Computed values

With HSE, we obtain for a pair made of Te-site P and a Zn vacancy in sphalerite ZnTe (charge-state-specific ground-state geometry) (remark: the pair may not be bound; not checked against measurements) a (−/2−) thermodynamic transition level above the valence band edge of 0.72 eV, a pressure coefficient of ε(-1/-2) − E$_V$ of -85 meV/GPa and a pressure coefficient of the depth of the (-1/-2) charge transition level below the conduction band edge of 195 meV/GPa.
Calculations on a pair made of N-site C and B-site Mg in c-BN (charge-state-specific ground-state geometry) with DD-r2SCAN (remark: not checked against measurements) yield a (+/0) thermodynamic transition level above the valence band edge of 0.37 eV, a pressure coefficient of ε(+1/0) − E$_V$ of -6 meV/GPa and a pressure coefficient of the depth of the (+1/0) charge transition level below the conduction band edge of 10 meV/GPa.
Calculations on a pair made of Ga on a lattice site and N on a lattice site in α-Ge (charge-state-specific ground-state geometry) with DD-r2SCAN yield a (0/−) thermodynamic transition level above the valence band edge of 0.42 eV, a pressure coefficient of ε(0/-1) − E$_V$ of 24 meV/GPa and a pressure coefficient of the depth of the (0/-1) charge transition level below the conduction band edge of 24 meV/GPa.
With DD-r2SCAN, we obtain for Lu on Hf's site next to a vacancy of O in monoclinic HfO2 (P21/c) (on the O site with 3 Hf neighbours at a mean 2.08 Å, net spin 0 μB at charge +1 and 1 μB at charge 0, in a metastable form at charge 0) a (+/0) thermodynamic transition level above the valence band edge of 4.38 eV and a (+/0) thermodynamic transition level below the conduction band edge of 2.20 eV.